{"compound": "[Co(C4H5NO4)(H2O)3](aq)", "system": "octahedral, quartet, ligand bound by 1 amine N and 2 carboxyl O; ligand, in any protonation state: L-aspartate", "method": "B3LYP-D4/C-PCM with 12 explicit outer waters", "mean Co–O_carboxyl distance [Å]": 2.109, "average Co–N(amino) bond distance [Å]": 2.138, "d_avg(Co–OH₂) [Å]": 2.144, "hydrogen-bond number N_HB (donor: solute, acceptor: outer waters)": 7, "total number of HBs accepted from the outer solvating waters": 6}